Compound  Symmetry  Theory  Remark  Result
double perovskite NiMnSc₂O₆  -  Boltzmann equation in r²SCAN+U  without scattering by spins  κL,max/κL,min at 300 K from the r²SCAN+U phonon BTE 1.23; minimum over directions of the lattice thermal conductivity κl at 300 K from Boltzmann transport using r2SCAN with a Hubbard U correction 4.39 W/(m·K); κl,avg (300 K, phonon BTE, r2SCAN+U) 4.93 W/(m·K)
tetragonal SrCuO₂  -  Boltzmann equation in r²SCAN+U  without scattering by spins  κL,max/κL,min at 300 K from the r²SCAN+U phonon BTE 1.89; minimum over directions of the lattice thermal conductivity κl at 300 K from Boltzmann transport using r2SCAN with a Hubbard U correction 6.35 W/(m·K); κl,avg (300 K, phonon BTE, r2SCAN+U) 10.15 W/(m·K); κl,avg at T = 300 K and grain size d = 50 nm from r²SCAN+U 6.4 W/(m·K)
Ca2AlCrO5  Ima2  Boltzmann equation in r²SCAN+U  without scattering by spins  κL,max/κL,min at 300 K from the r²SCAN+U phonon BTE 1.17; minimum over directions of the lattice thermal conductivity κl at 300 K from Boltzmann transport using r2SCAN with a Hubbard U correction 4.49 W/(m·K); mean phonon thermal conductivity κph at 300 K calculated using r2SCAN with a Hubbard U correction 4.98 W/(m·K)
monoclinic Na₄CuO₃  Cc  Boltzmann equation in r²SCAN+U  without scattering by spins  κL,max/κL,min at 300 K from the r²SCAN+U phonon BTE 1.19; minimum over directions of the lattice thermal conductivity κl at 300 K from Boltzmann transport using r2SCAN with a Hubbard U correction 1.01 W/(m·K); κl,avg (300 K, phonon BTE, r2SCAN+U) 1.11 W/(m·K); κl,avg at T = 300 K and grain size d = 20 nm from r²SCAN+U 1.02 W/(m·K)
triclinic CrZr₂O₆  P1̄  Boltzmann equation in r²SCAN+U  without scattering by spins  κL,max/κL,min at 300 K from the r²SCAN+U phonon BTE 1.49; minimum over directions of the lattice thermal conductivity κl at 300 K from Boltzmann transport using r2SCAN with a Hubbard U correction 6.94 W/(m·K); mean phonon thermal conductivity κph at 300 K calculated using r2SCAN with a Hubbard U correction 8.80 W/(m·K)
Mg3Mn2O7  Cmc21  Boltzmann equation in r²SCAN+U  without scattering by spins  κL,max/κL,min at 300 K from the r²SCAN+U phonon BTE 1.17; minimum over directions of the lattice thermal conductivity κl at 300 K from Boltzmann transport using r2SCAN with a Hubbard U correction 5.97 W/(m·K); mean phonon thermal conductivity κph at 300 K calculated using r2SCAN with a Hubbard U correction 6.34 W/(m·K)
triclinic Cu₃MgV₄O₁₄  P1  Boltzmann equation in r²SCAN+U  without scattering by spins  κL,max/κL,min at 300 K from the r²SCAN+U phonon BTE 1.97; minimum over directions of the lattice thermal conductivity κl at 300 K from Boltzmann transport using r2SCAN with a Hubbard U correction 0.98 W/(m·K); mean phonon thermal conductivity κph at 300 K calculated using r2SCAN with a Hubbard U correction 1.58 W/(m·K)
monoclinic LuWO₄  P2/c  Boltzmann equation in r²SCAN+U  without scattering by spins  κL,max/κL,min at 300 K from the r²SCAN+U phonon BTE 1.80; minimum over directions of the lattice thermal conductivity κl at 300 K from Boltzmann transport using r2SCAN with a Hubbard U correction 4.53 W/(m·K); mean phonon thermal conductivity κph at 300 K calculated using r2SCAN with a Hubbard U correction 6.60 W/(m·K)